Within HSE12s, ordered Sn0.5Ge0.1875Si0.3125 (Pm, monoclinic) is found to have a D(E) averaged from about 0.4 eV below to about 0.4 eV above E_F of 0.056 states/eV per atom. anti-CdI2-type OTi2 (P-3m1, trigonal) was studied in DFT-LDA, where its D(E) averaged from about 0.4 eV below to about 0.4 eV above E_F equals 0.429 states/eV per atom. Within MACE-MPA-0 (machine-learned potential), a neutral Al vacancy (site 1 of 4) in InAl2P3 (P3m1) (48-atom cell, from the pure elements) is found to have a formation energy of 3.8 eV. A W-for-In substitution in InSb-I (1 of 16 replaced) was studied in optB88-vdW (remark: doubtful: the moment doesn't fit the electron count, so bands are partly filled on this k-mesh), where its total magnetic moment per cell equals 1.252 Bohr magnetons and its maximum local spin moment equals 0.809 Bohr magnetons. An In-for-Bi substitution (11-fold site) in a sheet of BiCu (1 of 16 replaced) was studied in optB88-vdW, where its D(E) averaged from about 0.4 eV below to about 0.4 eV above E_F equals 0.333 states/eV per atom. Within GGA-PBEsol, a Pd-for-Si substitution in orthorhombic PtSi (Pnma, orthorhombic) (1 of 16 replaced) is found to have a D(E) averaged from about 0.4 eV below to about 0.4 eV above E_F of 0.220 states/eV per atom. A Pb-for-Nb substitution in NbS (P-3m1, trigonal) (1 of 18 replaced) was studied in HSE06 hybrid DFT, where its D(E) averaged from about 0.4 eV below to about 0.4 eV above E_F equals 0.450 states/eV per atom. Within DFT-LDA, Ba3Bi2SSr (Immm, orthorhombic) is found to have a volume of 40 Å³/atom. Within GGA-PBEsol, a (001) slab of O3SrZr (C2/c, monoclinic) (11.1 Å thick layer) is found to have a computed smallest direct gap of 3.450 eV. Within DFT-LDA, an atomically thin sheet of Cl6Cu2Mo (R-3, rhombohedral) (1-layer-thick film) is found to have a magnetization M of 0.2 μB/atom. Within HSE06 hybrid DFT, a film, in (001) orientation, of AgMnSnTe3 (~9 Å thick, indexed on the ordered crystal's axes, outermost Te replaced by S) is found to have a computed energy band gap of 0.0 eV. CoFePd4Pt3 (Cm, monoclinic) was studied in GGA-PBEsol, where its ρ equals 14.76 g/cm^3, its mean distance to the closest neighbouring atom equals 2.632 Å, its lattice parameter along the a axis equals 8.564 Å, its b-axis length equals 3.835 Å, its c lattice constant equals 8.113 Å and its conventional-cell β equals 108.0 °. Within MACE-MPA-0 (machine-learned potential), Ni substituting for Mn (site 1 of 2) in Ti3Mn2 (P4/mmm) (1 in 16) is found to have a substitution energy E_sub of -0.4 eV. A (001) slab of CrIr3 (Pmmn, orthorhombic) (9.3 Å thick layer) was studied in r2SCAN meta-GGA, where its mean distance to the closest neighbouring atom equals 2.595 Å, its slab thickness d between the centres of the outermost atoms equals 7.538 Å and its shortest nearest-neighbor distance equals 2.561 Å. Within r2SCAN meta-GGA, Cr6PdRu (Pm-3, cubic) is found to have a computed energy band gap of 0.0 eV. Within GGA-PBEsol, a (110) slab of Au5Ga2Ge2 (C2/m, monoclinic) (10.5 Å thick layer) is found to have a D(E) averaged from about 0.2 eV below to about 0.2 eV above E_F of 0.350 states/eV per atom.